Computed values

[HSE06] baddeleyite-type HfO2, complex formed by magnesium at the hafnium position and carbon at the oxygen position, charge 0, spin 1, on the O site with 3 Hf at a mean 2.08 Å, about C1 symmetry, nucleus: O with 4 Hf at 2.10 to 2.28 Å, 2.59 Å from the atom with the most spin (remark: the ground state is unsure): smallest-magnitude principal value of the ¹⁷O hyperfine tensor = -10.3 MHz, ¹⁷O A-tensor eigenvalue of intermediate magnitude = -10.4 MHz, ¹⁷O HFC principal value Aii (greatest in magnitude) = -19.6 MHz, core-polarization contribution to the ¹⁷O isotropic hyperfine coupling constant = 2.07 MHz
[HSE06] anatase TiO2 [I41/amd], nickel at the titanium position, charge -2, spin 1, about D2d symmetry, nucleus: O with 2 Ti at 1.83 to 1.91 Å and 1 Ni at 2.01 Å, 2.01 Å from the atom with the most spin, mean of 4 alike: smallest-magnitude principal value of the ¹⁷O hyperfine tensor = -19.8 MHz, ¹⁷O A-tensor eigenvalue of intermediate magnitude = -20.1 MHz, ¹⁷O HFC principal value Aii (greatest in magnitude) = -28.8 MHz, core-polarization contribution to the ¹⁷O isotropic hyperfine coupling constant = 1.52 MHz
[HSE06] alpha-Al2O3 [R-3c], complex formed by an oxygen vacancy and zinc at the aluminum position, charge 0, spin 1/2, about C1 symmetry, nucleus: O with 4 Al at 1.87 to 1.98 Å, 3.9 Å from the atom with the most spin: smallest-magnitude principal value of the ¹⁷O hyperfine tensor = -18.5 MHz, ¹⁷O A-tensor eigenvalue of intermediate magnitude = -18.5 MHz, ¹⁷O HFC principal value Aii (greatest in magnitude) = -32.2 MHz, core-polarization contribution to the ¹⁷O isotropic hyperfine coupling constant = 3.20 MHz
[HSE06] monoclinic ZrO2 [P21/c], Ga on Zr's site next to Ge on Zr's site, charge 0, spin 1/2, about C1 symmetry, nucleus: O with 1 Ga at 1.91 Å and 2 Zr at 2.21 to 2.25 Å, 2.26 Å from the atom with the most spin (remark: a lower, rearranged state exists): smallest-magnitude principal value of the ¹⁷O hyperfine tensor = -5.79 MHz, ¹⁷O A-tensor eigenvalue of intermediate magnitude = -6.34 MHz, ¹⁷O HFC principal value Aii (greatest in magnitude) = -188 MHz, core-polarization contribution to the ¹⁷O isotropic hyperfine coupling constant = 52.0 MHz
[HSE06] ordered Hf0.5Zr0.5O2 [Pc], tungsten at the hafnium position, polar orthorhombic phase, Hf and Zr in alternate (001) planes, charge 0, spin 1, about C1 symmetry, nucleus: O with 1 W at 2.04 Å, 1 Hf at 2.13 Å and 1 Zr at 2.16 Å, 2.04 Å from the atom with the most spin: smallest-magnitude principal value of the ¹⁷O hyperfine tensor = 0.95 MHz, ¹⁷O A-tensor eigenvalue of intermediate magnitude = -1.45 MHz, ¹⁷O HFC principal value Aii (greatest in magnitude) = 6.91 MHz, core-polarization contribution to the ¹⁷O isotropic hyperfine coupling constant = 1.83 MHz
[HSE06] low quartz (SiO2), complex formed by tin at the silicon position and sulfur at the oxygen position, charge +3, spin 1/2, about C1 symmetry, nucleus: O with 1 S at 1.55 Å and 1 Si at 1.74 Å, 1.55 Å from the atom with the most spin: smallest-magnitude principal value of the ¹⁷O hyperfine tensor = 5.65 MHz, ¹⁷O A-tensor eigenvalue of intermediate magnitude = 7.84 MHz, ¹⁷O HFC principal value Aii (greatest in magnitude) = -73.7 MHz, core-polarization contribution to the ¹⁷O isotropic hyperfine coupling constant = 22.1 MHz
[HSE06] rutile GeO2 [P42/mnm], complex formed by a germanium vacancy and silicon at the germanium position, charge -2, spin 1, about C1 symmetry, nucleus: O with 1 Si at 1.80 Å and 2 Ge at 1.90 to 1.96 Å, 6.33 Å from the atom with the most spin: smallest-magnitude principal value of the ¹⁷O hyperfine tensor = -3.70 MHz, ¹⁷O A-tensor eigenvalue of intermediate magnitude = -3.95 MHz, ¹⁷O HFC principal value Aii (greatest in magnitude) = -33.8 MHz, core-polarization contribution to the ¹⁷O isotropic hyperfine coupling constant = 8.26 MHz
[HSE06] MgO, complex formed by sodium at the magnesium position and sodium at the magnesium position, charge -1, spin 1/2, about C2v symmetry, nucleus: O with 6 Mg at 2.11 to 2.19 Å, 2.64 Å from the atom with the most spin (remark: HSE06, which gave the structure, may spread the hole too far): smallest-magnitude principal value of the ¹⁷O hyperfine tensor = 10.1 MHz, ¹⁷O A-tensor eigenvalue of intermediate magnitude = 10.2 MHz, ¹⁷O HFC principal value Aii (greatest in magnitude) = -87.7 MHz, core-polarization contribution to the ¹⁷O isotropic hyperfine coupling constant = 27.7 MHz